Calculated properties

## Li2BaSi (space group Pmmn), (100) surface, 4.7 Å film
PW91 results
remark: doubtful: it includes the strain energy of another functional's geometry
surface energy: 0.57 J/m²

## (010)-oriented GeC5Si2 surface (space group Cm, #8), 6.0-Å-thick slab
DFT (PBE) results
surface energy: 2.01 J/m²

## (0001)-oriented alpha-quartz SiO2 surface (space group P3_221, #154), 9.1-Å-thick slab
PBE+D3(BJ) results
remark: doubtful: it includes the strain energy of another functional's geometry
surface energy: 2.36 J/m²
experiment: SiO2 (quartz, P3121): mean surface energy 0.78 J/m² (powder)

## MnPtSb (space group F-43m), (110) surface, 11.0 Å film
DFT (PBE) results
surface energy: 1.01 J/m²

## (100)-oriented costibite CoSbS surface (space group Pmn2_1, #31), 9.0-Å-thick slab
PET-OMat-S (machine-learned potential) results
surface energy: 0.95 J/m²

## SrAlSi (space group P-6m2), (11-20) surface, 8.5 Å film
DFT (PBEsol) results
surface energy: 1.04 J/m²

## (010)-oriented Ga3In3Sb2As4 surface (space group Cm, #8), 19.2-Å-thick slab
PET-OMat-S (machine-learned potential) results
surface energy: 0.45 J/m²

## (100)-oriented CdPtHf4 surface (space group C2/m, #12), 11.5-Å-thick slab
PET-MAD-S 1.6 (machine-learned potential) results
surface energy: 2.63 J/m²

## (10-10)-oriented Sn4Cu3Au surface (space group P-3m1, #164), 7.4-Å-thick slab
MACE-MPA-0 (machine-learned potential) results
surface energy: 0.57 J/m²

## Y3Ru (space group Pnma), (010) surface, 4.5 Å film
PW91 results
remark: doubtful: it includes the strain energy of another functional's geometry
surface energy: 1.02 J/m²

## (110)-oriented L10 NiCo surface, 5.1-Å-thick slab
DFT (PBEsol) results
surface energy: 2.85 J/m²

## chalcopyrite CdGeAs2 (space group I-42d), (110) surface, 8.6 Å film
DFT (PBE) results
surface energy: 0.46 J/m²